* Pb4CdTeSSe3 (Pm): DFT-r2SCAN (remark: doubtful: it includes the strain energy of another functional's geometry) enthalpy of mixing ΔH_mix from the R3m end members Pb4CdS2Se3 and Pb4CdTe2Se3 9.599 meV per atom